1. Ba₄Zr₃O₁₀ in I4/mmm, neutral V_O: r²SCAN formation energy of a vacancy of the most electronegative species 6.66 eV, change in total cell magnetization due to one vacancy 0.00 μ_B